Computed values

| Formula | System | Method | Remark | net Mo atom uptake per ALD cycle at 300 °C [atoms/nm²] | net Mo atom uptake per ALD cycle at 400 °C [atoms/nm²] |
|---|---|---|---|---|---|
| three-step thermal ALD of Mo on the Mo(110) surface with sequential MoF6, CH3CH2I and H2 exposures | doses: 10 Pa for 2 s then 100 Pa for 10 s then 100 Pa for 10 s, with 5 s purges | a mean-field microkinetic model on r²SCAN+rVV10//rev-vdW-DF2 (worse than guessing on published processes) | this model missed its lab check; self-limited growth | 0.23 | 1.5 |